Within hybrid DFT (HSE06), C on Si's site near the interface of nitrided SiO2 on the polar faces of 4H-SiC (1.1 Å into the 4H-SiC from interface 2, the C face, (000-1), of 4H-SiC against nitrided SiO2, at a site bonded to 2 C + 2 N) (remark: one site in one model; includes a wider rearrangement of the stack; its rebonding leaves an atom further out short of a bond; not converged with the cell's size; this method missed its lab check) is found to have an effective correlation energy U (charge +1) of 0.32 eV.